Calculated properties

r2SCAN+rVV10 gives one Rh atom on free-standing graphene with a divacancy whose 4 rim atoms are replaced by N and O in turn (at the transition state for passing through) (remark: the spin state depends on the k-mesh) a Hirshfeld moment of Rh of 1.41 μB and a net spin moment of 1.86 μB.